{"formula": "a Si dangling bond (backed by two C and one N) with added Cl near the interface of nitrided SiO2 on 4H-SiC(11-20)", "case": "0.7 Å into the 4H-SiC from interface 2", "xc": "HSE06", "remark": "one site in one model; shallow levels aren't counted; a lower structure may be missing", "charge state of lowest formation energy for E_F from E_v to E_c of 4H-SiC [e]": 0.00}
{"formula": "reaction Si2Cl6* → 2 SiCl3* on Ni/Si-terminated NiSi(010) (axes b < a < c)", "xc": "RPBE//rev-vdW-DF2", "remark": "a lower path, on which other bonds change too, may exist; DFT didn't follow the whole path; the reactant is unbound in this method, so this means little", "forward barrier E_a,fwd, referenced to the adsorbed reactant [eV]": 0.84}
{"formula": "a-In-Zn-O (cation ratio In:Zn = 2:1)", "case": "O atom (bonded to 4 In; 2.47 Å from the defect) at interstitial H (charge -1; as a hydroxyl; nearest metals Zn at 2.4 Å, In at 2.5 Å, Zn at 2.8 Å, Zn at 2.8 Å and Zn at 2.9 Å)", "xc": "HSE06 on r²SCAN geometries", "remark": "such values missed their lab check; a learned potential made the glass; it may ionize in a larger cell; metals trap two of the electrons, and in HSE06 such forms are almost never as stable as charge +1; includes a lasting rearrangement of the glass", "C_Q (e²qQ/h) of ¹⁷O [MHz]": 3.40}
{"formula": "cubic yttrium oxide", "case": "complex of Al incorporated on the Y sublattice and the H interstitial, charge 0, spin 1/2, on the Y site with 6 O at a mean 2.28 Å, about C1 symmetry, nucleus: H with 1 O at 1.90 Å and 4 Y at 2.27 to 2.70 Å, part of the defect and with the most spin", "xc": "DD-PBE0 on HSE06 geometries", "remark": "this charge is never the stable one", "isotropic ¹H HFCC a_iso [MHz]": 968, "T(¹H) (A∥ = A_iso + 2T) [MHz]": -2.03, "site spin magnetisation (Voronoi-cell integration) [electrons]": 0.550}
{"formula": "Mg_Co at the CoSi2(111) (Si-terminated)/bilayer-graphene coincidence interface", "case": "1 solute per 1.10 nm², 3:7 surface-cell coincidence, twist 10.9°, graphene strain 0.1% and 0.1%", "xc": "RPBE+D4", "remark": "the same calculation in r2SCAN missed its lab check; an idealized interface, with no sites tried inside the graphene; its dispersion energy is unsure; its electronic state is unsure", "strengthening/embrittling energy per solute atom in the Rice-Wang model (solute on the cleaved graphene face, embrittling when negative) [eV]": 2.03}
{"formula": "cleavage of the Sc–O bond by aqueous OH⁻ in the Sc(OH)F(H2O)-OSc(OH)2(H2O) cluster model of Sc2O3", "case": "3 additional explicit water molecules, 1 M etchant, hydrolysis", "xc": "PBE0-D3(BJ)/SMD//B3LYP-D4", "remark": "this method missed its lab check; includes the metal's uptake of water; the metal may hold too few waters; forms with a further bridge, which can be much lower, were left out", "Gibbs free energy of activation for Sc–O bond cleavage at 25 °C relative to the separated reactants [kJ/mol]": -39.3, "ΔG(separated reactants → product complex) at 25 °C [kJ/mol]": -53.5}
{"formula": "Co(0001) (clean surface)", "case": "surface Co atom (bonded to 9 Co, and to Cl of the adsorbate; 0.1 Å above the adsorbate-free surface's top heavy atom; one of 2 alike) beside the adsorbed product of the step BCl3 → BCl2* + Cl*, adsorption density 1.19 nm⁻²", "xc": "r²SCAN ΔSCF on r²SCAN+rVV10 geometries", "remark": "its lab check passed, but had no case like this; the product may have lower forms; about the mean of a spin-split line", "Co 2p3/2 core-level shift with respect to the substrate line [eV]": -0.12, "initial-state part of BE(Co 2p3/2) − BE(substrate Co 2p3/2) [eV]": -0.15, "relaxation contribution to the Co 2p3/2 chemical shift with respect to the substrate peak [eV]": 0.03}
{"formula": "Cl-adsorbed Ir(100) (θ = 20.4 Cl/nm², initially adsorbate-free surface)", "case": "removal of one surface atom as IrCl3(g), cell area 1.18 nm²", "xc": "RPBE//r²SCAN+rVV10", "remark": "not checked against measurements; a rebuilt layer, which a real surface needn't reach; an upper bound; r2SCAN+rVV10's magnetism here may be an artefact", "removal energy at the easiest site found, with any ligands taken from the surface [eV]": 0.15}
{"formula": "a-In-Ga-O (cation ratio In:Ga = 3:1)", "case": "O atom (bonded to 3 In and 1 Ga at 2.08 to 2.29 Å), pristine structure from quench run 5", "xc": "r²SCAN", "remark": "such values missed their lab check; a learned potential made the glass", "C_Q (e²qQ/h) of ¹⁷O [MHz]": -3.04, "asymmetry parameter of the nuclear quadrupole interaction": 0.79}
{"formula": "bilayer of α-In2Se3-type Al2Se3 (fourfold side down) in AbBcA CbBaC stacking", "case": "stacking listed bottom to top, anions in uppercase", "xc": "rev-vdW-DF2 with spin-orbit coupling", "remark": "not checked against measurements; rough, as the gap is nearly or fully closed", "calculated energy band gap [eV]": 0.06}
{"formula": "B substituting for Si at the coincidence interface of Si-terminated CoSi2(111) with bcc Ta(110)", "case": "one solute atom per 1.22 nm², matched at 5:8 surface cells, rotated by 24.7°, Ta strained by 0.5% and -1.5%", "xc": "PBEsol", "remark": "the same calculation in r2SCAN missed its lab check; an idealized interface, with no sites tried inside the Ta; the conductor would break within itself first", "ΔW_sep per solute atom (Rice-Wang), solute on the CoSi2 fracture surface, negative for embrittlement [eV]": 0.64}
{"formula": "a-In-Ga-O (cation ratio In:Ga = 1:2)", "case": "O atom (neighbours Ga at 1.91 Å (which has 4 O), Ga at 1.92 Å (4 O), In at 2.26 Å (5 O); 1.64 Å from the defect) at an O vacancy (charge +2; the missing O was bonded to 3 Ga; nearest metals Ga at 1.9 Å, Ga at 2.1 Å, Ga at 2.4 Å, Ga at 3.1 Å and In at 3.3 Å), broadening of 1 eV, energy axis shifted so the ZnO peak matches experiment", "xc": "LAK with a full core hole on r²SCAN geometries", "remark": "such values missed their lab check; a learned potential made the glass", "O K-edge XANES onset energy at σ = 0.25 Mb [eV]": 532.36, "centre of gravity of the oxygen K-edge X-ray absorption spectrum over 528–548 eV [eV]": 538.12, "O K-edge XAS peak position (1st of 4 peaks) [eV]": 534.3, "O K-edge photoabsorption peak location (no. 2 of 4) [eV]": 536.8, "O K-edge absorption peak energy (3rd of 4 peaks) [eV]": 543.7, "O K-edge NEXAFS peak position (4th of 4) [eV]": 547.2}